Calculations on NiS (P4$_2$/mnm) with r2SCAN meta-GGA yield a density of states at the Fermi level of 0.66 per eV per atom.
With r2SCAN+rVV10, we obtain for Cs$_2$Bi$_2$PaTe$_6$ (C2/m) a ⟨V$_{Bader}$⟩(Cs) of 41.0 Å^3, a ⟨V$_{Bader}$⟩(Bi) of 26.5 Å^3, a ⟨V$_{Bader}$⟩(Pa) of 23.7 Å^3 and a ⟨V$_{Bader}$⟩(Te) of 48.3 Å^3.
With r2SCAN meta-GGA, we obtain for Hf2TaFe (P4/mmm) a ħω_p (intraband, unscreened) of 4.81 eV, an unscreened plasma energy (minimum over polarisation directions) of 3.62 eV, a lowest plasmon frequency of 18.99 eV, a plasmonic quality factor −ε$_1$/ε$_2$ at 633 nm of 0.17, a solar energy absorption of an opaque layer of 40 % and a T$_{vis}$ of a 10 nm film of 26 %.
With r2SCAN meta-GGA, we obtain for SrMgCu2H6 (C2/c) a ⟨V$_{Bader}$⟩(Sr) of 17.9 Å^3, a ⟨V$_{Bader}$⟩(Mg) of 5.9 Å^3, a ⟨V$_{Bader}$⟩(Cu) of 15.9 Å^3 and a ⟨V$_{Bader}$⟩(H) of 8.5 Å^3.